An O atom (bonded to 1 In, 2 Ga and 1 Zn; 3.89 Å from the defect) at interstitial H (charge -1; as a hydroxyl; nearest metals Zn at 2.5 Å, In at 2.7 Å, In at 2.8 Å, Ga at 2.9 Å and Zn at 2.9 Å) in amorphous In-Ga-Zn oxide (In:Ga:Zn = 2:2:1) was studied in LAK on r2SCAN geometries (remark: such values missed their lab check; a learned potential made the glass; it may ionize in a larger cell; metals trap two of the electrons, and in HSE06 such forms are almost never as stable as charge +1; includes a lasting rearrangement of the glass), where its quadrupole coupling C_Q of ¹⁷O equals -1.50 MHz.
Within r2SCAN with semicore states, an O atom (bonded to 1 In, 1 Ga and 2 Zn at 1.89 to 2.23 Å) in amorphous indium gallium zinc oxide with an atomic ratio of In:Ga:Zn = 1:3:2 (defect-free, quenched sample 7) (remark: such values missed their lab check; a learned potential made the glass) is found to have a quadrupole coupling C_Q of ¹⁷O of 3.02 MHz.
An O atom (bonded to 2 In and 2 Zn; 2.94 Å from the defect) at an O vacancy holding two H (charge +2; as one H on metal and a hydroxyl; the missing O was bonded to 2 In and 2 Zn; nearest metals Zn at 1.9 Å, In at 2.0 Å, In at 2.3 Å, Zn at 3.0 Å and Zn at 3.5 Å) in amorphous indium zinc oxide with an atomic In:Zn ratio of 1:2 was studied in LAK on r2SCAN geometries (remark: such values missed their lab check; a learned potential made the glass; the sign means little, as η is near 1), where its quadrupole coupling C_Q of ¹⁷O equals -2.74 MHz.
Within HSE06 on r2SCAN geometries, an O atom (bonded to 2 In and 2 Zn; 3.42 Å from the defect) at an O vacancy holding one H (charge +1; as H on metal; the missing O was bonded to 4 In; nearest metals In at 2.0 Å, In at 2.3 Å, In at 2.4 Å, In at 2.4 Å and In at 3.4 Å) in amorphous indium gallium zinc oxide with an atomic ratio of In:Ga:Zn = 3:1:2 (remark: such values missed their lab check; a learned potential made the glass; the structure isn't a minimum in HSE06; includes a lasting rearrangement of the glass) is found to have a quadrupole coupling C_Q of ¹⁷O of 2.52 MHz.